Computed values

crystal	space group	system	functional	remark	result
AgCuSnTe₄Zn	I4̄	lattice parameters set to AgCuZnGeTe₄ values	DFT-r2SCAN	doubtful: the gap is so narrow that the bands may be crossed or inverted	computed Eg^dir 0.045 eV
Sr2Au3Ge	R-3m	-	DFT-HSE06	-	average DOS within approximately ±0.2 eV of the Fermi level 0.408 states/eV per atom
half-Heusler TiIrAs	F-43m	-1% biaxial strain in the (001) plane	DFT-HSE06	-	computed Eg^dir 1.600 eV
Br₂LiTl	Cmcm	-	DFT (LDA)	-	computed Eg^dir 2.962 eV